DFT results

When aragonite-type europium(II) carbonate is calculated with DFT-r2SCAN, the ρ is 5.49 g cm⁻³ and the cohesive energy per atom is 6.06 eV per atom. We ran r2SCAN+rVV10 on BeHPO4·2H2O (P1) and found that its ρ is 2.23 g cm⁻³, its energy relative to the most stable decomposition products is 6 meV atom⁻¹ and its cohesive energy per atom is 4.54 eV per atom. When clinopyroxene MgFeSi2O6 (C2/c) is calculated with r2SCAN+U, the ρ is 3.66 g cm⁻³. We ran DFT-r2SCAN on Sr2LuNbO6 double perovskite and found that its ρ is 6.50 g cm⁻³, its energy relative to the most stable decomposition products is -47 meV atom⁻¹ and its cohesive energy per atom is 6.54 eV per atom. When CuScS2 (R3m) is calculated with DFT-r2SCAN, the ρ is 3.87 g cm⁻³ and the cohesive energy per atom is 4.92 eV per atom. When ScMgCo4 (F-43m) is calculated with DFT-r2SCAN, the ρ is 6.28 g cm⁻³, the cohesive energy per atom is 4.27 eV per atom and the DOS at the Fermi level is 1.026 per eV per atom. When Mg2Ir5B2P (P4/mbm) is calculated with DFT-PBE, the ρ is 13.71 g cm⁻³, the energy relative to the most stable decomposition products is -22 meV atom⁻¹, the cohesive energy per atom is 6.04 eV per atom and the DOS at the Fermi level is 0.29 per eV per atom. When MnCoP (P-62m) is calculated with DFT-r2SCAN, the ρ is 7.09 g cm⁻³, the energy relative to the most stable decomposition products is 34 meV atom⁻¹, the cohesive energy per atom is 4.39 eV per atom and the DOS at the Fermi level is 0.36 per eV per atom. When Nb2CoB2H (P4/mbm) (ISPIN = 1) is calculated with DFT-r2SCAN, the ρ is 7.78 g cm⁻³, the cohesive energy per atom is 5.90 eV per atom and the DOS at the Fermi level is 0.88 per eV per atom. When MnRhF6 (P-1) is calculated with r2SCAN+U, the ρ is 4.71 g cm⁻³. We ran DFT-r2SCAN on ThTa2N4 (Pmm2) and found that its ρ is 11.29 g cm⁻³, its energy relative to the most stable decomposition products is 213 meV atom⁻¹ and its cohesive energy per atom is 7.26 eV per atom. We ran r2SCAN+U on NaFeO2 (P63/mmc) and found that its ρ is 4.32 g cm⁻³ and its energy relative to the most stable decomposition products is 8 meV atom⁻¹. As measured, NaFeO2 (phase not stated) has a density of 4.05 g/cm³. When AgVF7 (C2/m) is calculated with r2SCAN+U, the ρ is 3.61 g cm⁻³ and the energy relative to the most stable decomposition products is 17 meV atom⁻¹. We ran r2SCAN+U on Mn2ThO6 (P-31m) and found that its ρ is 6.83 g cm⁻³ and its energy relative to the most stable decomposition products is -23 meV atom⁻¹. We ran DFT-r2SCAN on Li3LaBi2 (P-3m1) and found that its ρ is 6.50 g cm⁻³, its energy relative to the most stable decomposition products is -28 meV atom⁻¹ and its cohesive energy per atom is 3.09 eV per atom. When Cs2Bi4S7 (C2/m) is calculated with DFT-r2SCAN, the ρ is 5.57 g cm⁻³, the energy relative to the most stable decomposition products is 49 meV atom⁻¹ and the cohesive energy per atom is 3.10 eV per atom. When CsMn2Cl6 (Fd-3m) is calculated with DFT-PBE, the ρ is 2.87 g cm⁻³, the energy relative to the most stable decomposition products is 27 meV atom⁻¹, the cohesive energy per atom is 3.19 eV per atom and the DOS at the Fermi level is 0.18 per eV per atom. When VPdSi (Pnma) is calculated with DFT-r2SCAN, the ρ is 7.21 g cm⁻³, the energy relative to the most stable decomposition products is 56 meV atom⁻¹, the cohesive energy per atom is 5.06 eV per atom and the DOS at the Fermi level is 0.10 per eV per atom. We ran DFT-r2SCAN on tetragonal silver mercury iodide and found that its ρ is 5.74 g cm⁻³, its energy relative to the most stable decomposition products is -4 meV atom⁻¹ and its cohesive energy per atom is 1.94 eV per atom. When it is measured, the density is 6.02 g/cm³. We ran DFT-r2SCAN on Li2(IO3)2(O2) (P1) and found that its ρ is 3.54 g cm⁻³, its energy relative to the most stable decomposition products is 63 meV atom⁻¹ and its cohesive energy per atom is 3.14 eV per atom. When Tl3SeF (Cmcm) is calculated with DFT-r2SCAN, the ρ is 8.63 g cm⁻³, the energy relative to the most stable decomposition products is 79 meV atom⁻¹ and the cohesive energy per atom is 2.88 eV per atom. When HgPdO2 (C2/m) is calculated with DFT-r2SCAN, the ρ is 9.63 g cm⁻³, the energy relative to the most stable decomposition products is 49 meV atom⁻¹ and the cohesive energy per atom is 3.01 eV per atom. When YIrB (I41md) is calculated with DFT-r2SCAN, the ρ is 9.89 g cm⁻³, the energy relative to the most stable decomposition products is 72 meV atom⁻¹, the cohesive energy per atom is 6.55 eV per atom and the DOS at the Fermi level is 0.58 per eV per atom. We ran DFT-r2SCAN on Mo2NF5 (P4/mmm) and found that its ρ is 3.90 g cm⁻³ and its cohesive energy per atom is 4.82 eV per atom.